Calculations on the (2-1-11) surface of CrRu11AlGe11 (P3) with r2SCAN yield a surface energy γ of 1.93 J m-2. With r2SCAN, we obtain for OsIrSbTeSeS (Pc) a bulk modulus B of 151 GPa. With r2SCAN, we obtain for the (0001) surface of TiNi3-type ThPd3 (P63/mmc) a surface energy γ of 1.28 J m-2. With RPBE, we obtain for the (1 1 0) face of Mo4YGe2 (Pnnm) a DFT-RPBE adsorption energy E_ads of N of -1.37 eV. Experimentally, PbO2 (rutile type, P42/mnm) has a bulk modulus of 175 GPa. With PBEsol, we obtain for PbO2 (P-1) a bulk modulus B of 60 GPa. With r2SCAN, we obtain for IrRe4N (P-6m2) a volume of 12.9 A^3/atom. With r2SCAN, we obtain for IrSc6O12 (R-3) (remark: the magnetic order is undecided) a largest local moment of 1.20 μB, a magnetisation μ_0M of 0.16 T and an energy change from FM to the most stable non-FM ordering of -5 meV per magnetic atom. With r2SCAN, we obtain for Al3BaK2Si3 (P6_3/mcm) a D_calc of 2.51 g/cm3, a formation energy ΔE_cp relative to the most competing phases of 46 meV/atom, a cohesion energy of 3.38 eV per atom and a N(E_F) of 0.30 per eV per atom. Calculations on CoRhGeO5 (P21/c) (no spin) with r2SCAN yield a D_calc of 6.92 g/cm3 and a cohesion energy of 4.80 eV per atom. Calculations on KHf4Nb2N9 (C2) with r2SCAN yield a calculated band-gap energy of 2.71 eV. Calculations on Ta7Ni3O20 (P-1) with r2SCAN (remark: the magnetic order is undecided) yield a net magnetization of 0.07 μB/atom. Calculations on BiCs3O (P3_1) with r²SCAN+rVV10 yield a bulk modulus B of 13 GPa.